Computed values

Within LAK, monoclinic Cs1 O2 Rb1 (C2/c) is found to have a hole effective mass (harmonic mean over directions) of 4.183 m_0.
Within r2SCAN+D3(BJ)+SOC, monoclinic As2 O9 S2 (P2₁/c) is found to have a hole effective mass (harmonic mean over directions) of 2.483 m_0.
C3H12AlN (R3m) (at 2 GPa) was studied in optB88-vdW (remark: doubtful), where its hole effective mass (harmonic mean over directions) equals 3.168 m_0.
Within GGA-PBEsol, monoclinic Br4 Cl2 Cs1 Li1 Te1 (C2) (under 8 GPa pressure) is found to have a hole effective mass (harmonic mean over directions) of 0.695 m_0.
Within r²SCAN, monoclinic calcium orthovanadate (C2/m) (ε_[010] = -1.5%, uniaxial) is found to have a hole effective mass (harmonic mean over directions) of 2.402 m_0, a strain energy of 1.210 meV per atom and an applied uniaxial stress (σ > 0 for tension) of -1.781 GPa.
Within LDA, C2Cl4N3P (Cmcm) is found to have a hole effective mass (harmonic mean over directions) of 2.192 m_0.
Within LDA, monoclinic C6 Cl4 O2 (P2₁/c) (remark: doubtful) is found to have a hole effective mass (harmonic mean over directions) of 2.354 m_0.
cubic F6 Pt1 Sr1 (Fm-3m) was studied in GLLB-SC (remark: doubtful), where its hole effective mass (harmonic mean over directions) equals 5.491 m_0.
Within r²SCAN, monoclinic indium niobate (P2/c) (uniaxial [100] strain of +1.6%, laterally clamped) is found to have a hole effective mass (harmonic mean over directions) of 1.971 m_0, a strain energy of 2.234 meV per atom and an applied uniaxial stress (σ > 0 for tension) of 4.216 GPa.
rhombohedral C4 F6 (R-3m) (under 6 GPa pressure) was studied in HSE06+D3 (remark: doubtful), where its hole effective mass (harmonic mean over directions) equals 4.462 m_0.
Within r²SCAN, trigonal Ca1 O6 W1 Zr1 (P312) (remark: doubtful) is found to have a hole effective mass (harmonic mean over directions) of 4.132 m_0.
tetragonal Ba3 O7 Zr2 (I4/mmm) was studied in r²SCAN (remark: doubtful), where its hole effective mass (harmonic mean over directions) equals 1.485 m_0.
V2O5 (C2/c) (on the lattice of Ta2O5) was studied in GGA-PBEsol, where its hole effective mass (harmonic mean over directions) equals 1.949 m_0.
Within LAK, tetragonal Cl5 S1 Ta1 Tl2 (I4mm) is found to have a hole effective mass (harmonic mean over directions) of 1.372 m_0.
Within TASK, trigonal Al1 H6 K1 Os1 (P312) (remark: doubtful) is found to have a hole effective mass (harmonic mean over directions) of 5.152 m_0.
Zn4ScAlO7 (P63/mmc) was studied in LDA, where its hole effective mass (harmonic mean over directions) equals 1.234 m_0.
CdTiN2 (I-42d) (on the lattice of ZnTiN2) was studied in LDA, where its hole effective mass (harmonic mean over directions) equals 0.688 m_0.
triclinic C₁₆H₈N₂ (P-1) (under 1 GPa pressure) was studied in EV93, where its hole effective mass (harmonic mean over directions) equals 2.982 m_0.
Within GGA-PBEsol, monoclinic Hf1 O8 Sn3 (P2) is found to have a hole effective mass (harmonic mean over directions) of 2.409 m_0.
Within r²SCAN, rhombohedral Mg1 S2 Se3 Zn4 (R3m) is found to have a hole effective mass (harmonic mean over directions) of 0.387 m_0.
monoclinic Cd5 Mg1 S5 Se1 (Cm) was studied in GGA-PBEsol, where its hole effective mass (harmonic mean over directions) equals 0.385 m_0.
Within r²SCAN, Al4Te3O3 (Cm) (remark: doubtful) is found to have a hole effective mass (harmonic mean over directions) of 1.329 m_0.
tetragonal Ba1 Pb3 S4 (P4/mmm) was studied in LDA, where its hole effective mass (harmonic mean over directions) equals 0.144 m_0.
A-type Y2O3 (P-3m1) (-3% uniaxial strain along [11-20]) was studied in LDA, where its hole effective mass (harmonic mean over directions) equals 0.888 m_0.
Within GGA-PBEsol, Y2MoO6 (Ccce) (remark: doubtful) is found to have a hole effective mass (harmonic mean over directions) of 1.553 m_0.
tetragonal S2 Se2 Sn1 Zr1 (P-4) (under 6 GPa pressure) was studied in rSCAN (remark: doubtful), where its hole effective mass (harmonic mean over directions) equals 0.830 m_0.
rhombohedral Br1 F2 Rb1 (R-3m) was studied in SOGGA, where its hole effective mass (harmonic mean over directions) equals 2.719 m_0, its C11 equals 21.05 GPa, its C12 equals 11.76 GPa, its C13 equals 13.18 GPa and its C33 equals 23.00 GPa.
hexagonal F1 H1 La2 Se2 (P-6m2) was studied in LDA, where its hole effective mass (harmonic mean over directions) equals 0.941 m_0, its VRH shear modulus G equals 52.95 GPa, its VRH Young's modulus equals 132.7 GPa, its C11 equals 175.3 GPa and its C12 equals 69.37 GPa.
orthorhombic Cl1 Cs1 O2 (Cmcm) was studied in r²SCAN, where its hole effective mass (harmonic mean over directions) equals 2.112 m_0.
Within mBJ, tetragonal Al2 Ge1 S1 (I-42d) (under 2 GPa pressure) is found to have a hole effective mass (harmonic mean over directions) of 0.630 m_0 and a median of the energy distribution of optical transitions of 4.485 eV.
monoclinic Al4 Ge4 S1 Te3 (Pm) was studied in r2SCAN+D3(BJ), where its hole effective mass (harmonic mean over directions) equals 0.415 m_0.
Within r²SCAN, tetragonal Be1 Ge2 Mg1 P4 (I-4) is found to have a hole effective mass (harmonic mean over directions) of 0.320 m_0, a VRH shear modulus G of 48.10 GPa, a VRH Young's modulus of 120.4 GPa, a C11 of 124.4 GPa and a C12 of 56.30 GPa.